Simulation summary

antiperovskite InNTi₃, -0.8% uniaxial strain along [001] / r2SCAN / density: 6.144 g/cm³ / mean distance to the nearest neighbour: 2.264 Å / shortest distance from In to its first shell of neighbours: 2.957 Å / longest distance from In to its first shell of neighbours: 2.977 Å / mean transverse strain: 0.531 %; vs experiment: unstrained InNTi3 (cubic, Pm-3m): density 6.15 g/cm³ (X-ray density)
HfTi3N2 [P4mm] / PET-OMat-S (machine-learned potential) / formation energy: -1.24 eV per atom